| crystal | space group | system | functional | result |
|---|---|---|---|---|
| FePt₅ | #123 | (1 1 0)-oriented surface, thickness t = 3.9 Å | PBEsol+DMFT | largest screened d-shell local moment in the paramagnetic phase 2.868 μB; largest equal-time local magnetic moment of any d shell 3.006 μB |
| Ru₂AgNi₃ | #6 | - | PBEsol+DMFT | largest screened d-shell local moment in the paramagnetic phase 0.419 μB; largest equal-time local magnetic moment of any d shell 1.604 μB; quasiparticle mass renormalisation 1.605 |
| NiSeO₄ | #63 | Te_Se defect, 1/6 substitution | PBEsol+DMFT | largest screened d-shell local moment in the paramagnetic phase 1.869 μB; largest equal-time local magnetic moment of any d shell 1.907 μB |
| TiCo₄Cu | #216 | Zn_Cu defect, 1/4 substitution | PBEsol+DMFT | largest screened d-shell local moment in the paramagnetic phase 0.451 μB; largest equal-time local magnetic moment of any d shell 1.626 μB |
| Fe₅CoPt₂ | #139 | V_Co× defect, 32-atom supercell | PBEsol+DMFT | largest screened d-shell local moment in the paramagnetic phase 2.237 μB; largest equal-time local magnetic moment of any d shell 2.615 μB |
| Co₄NiCu₂ | #160 | Ir_Co defect (next to 6 Co, 3 Cu and 3 Ni), dopant: Ir, 25% | PBEsol+DMFT | largest screened d-shell local moment in the paramagnetic phase 1.096 μB; largest equal-time local magnetic moment of any d shell 1.691 μB |
| MnSe₂O₅ | #15 | (0 0 1)-oriented surface, thickness t = 10.2 Å | PBEsol+DMFT | largest screened d-shell local moment in the paramagnetic phase 4.862 μB; largest equal-time local magnetic moment of any d shell 4.876 μB |
| Fe5Co3 | R-3m | Al substituting for Fe (next to 5 Co and 3 Fe), 1 in 20 | PBEsol+DMFT | largest screened d-shell local moment in the paramagnetic phase 2.380 μB; largest equal-time local magnetic moment of any d shell 2.664 μB |